Computed values

| formula | symmetry | theory | result | experiment |
|---|---|---|---|---|
| TiO2 | C2/m | r2SCAN+U | bulk modulus B 192 GPa | TiO2 (rutile, P42/mnm): bulk modulus = 224 GPa |
| Re₂Ta₃ | I4/mmm | DFT (r2SCAN) | calculated density 18.42 g cm⁻³; cohesive energy 8.16 eV/atom; N(E_F) 0.238 per eV per atom | - |
| GaSiAs | Cmc2₁ | r2SCAN+rVV10 | net spin moment 0.00 μB/atom | - |
| LaAcN2 | Cm | r2SCAN+rVV10 | average volume per atom 19.8 Å³/atom | - |